Formula, Case, Method, Remark, Result
"InGaZnO₄ (amorphous, low density, 5.24 g/cm³)", "Ga atom (with a share of the trapped electrons; neighbours O at 1.91, 1.92 and 1.94 Å; nearest metal Zn at 2.51 Å; 1.72 Å from the defect) at an O vacancy holding one H (charge -1; as H on metal; the missing O was bonded to 1 Ga and 2 Zn; nearest metals Zn at 1.6 Å, Ga at 1.7 Å, Zn at 2.1 Å, Zn at 2.8 Å and Zn at 3.7 Å)", r2SCAN, "such values missed their lab check; a learned potential made the glass; it may ionize in a larger cell; metals trap two of the electrons, and in HSE06 such forms are almost never as stable as charge +1", ⁷¹Ga C_Q -18.3 MHz; electric-field-gradient (EFG) asymmetry η 0.64
amorphous Ga2O3, "Ga atom (bonded to 4 O; 3.91 Å from the defect) at an O vacancy (charge 0; the missing O was bonded to 3 Ga; nearest metals Ga at 1.7 Å, Ga at 1.9 Å, Ga at 3.1 Å, Ga at 3.2 Å and Ga at 3.7 Å)", HSE06 on r²SCAN geometries, such values missed their lab check; a learned potential made the glass; includes a lasting rearrangement of the glass, ⁷¹Ga C_Q 28.1 MHz
a-In–Ga–Zn–O with cation ratio In:Ga:Zn = 1:3:2, "Ga atom (bonded to 4 O; 3.77 Å from the defect) at an O vacancy (charge +2; the missing O was bonded to 3 Ga; nearest metals Ga at 1.7 Å, Ga at 1.9 Å, Zn at 3.1 Å, Zn at 3.3 Å and Ga at 3.4 Å)", LAK on r²SCAN geometries, such values missed their lab check; a learned potential made the glass; includes a lasting rearrangement of the glass, ⁷¹Ga C_Q -10.1 MHz
a-In-Ga-O (cation ratio In:Ga = 1:1), "Ga atom (bonded to 4 O; 3.58 Å from the defect) at an O vacancy (charge 0; the missing O was bonded to 1 In and 2 Ga; nearest metals Ga at 1.5 Å, Ga at 1.6 Å, In at 2.3 Å, In at 3.5 Å and Ga at 3.6 Å)", r2SCAN, "such values missed their lab check; a learned potential made the glass; includes a lasting rearrangement of the glass; the sign means little, as η is near 1", ⁷¹Ga C_Q 14.9 MHz; electric-field-gradient (EFG) asymmetry η 0.95
amorphous In-Ga-Zn oxide (In:Ga:Zn = 1:2:1), "Ga atom (neighbours O at 1.82, 1.85, 1.89 and 2.02 Å; nearest metal Ga at 2.80 Å; 2.25 Å from the defect) at an O vacancy (charge +2; the missing O was bonded to 2 Ga and 1 Zn; nearest metals Zn at 2.2 Å, Ga at 2.3 Å, Ga at 2.6 Å, Zn at 3.3 Å and Zn at 3.5 Å)", HSE06 on r²SCAN geometries, such values missed their lab check; a learned potential made the glass, ⁷¹Ga C_Q 53.1 MHz; electric-field-gradient (EFG) asymmetry η 0.38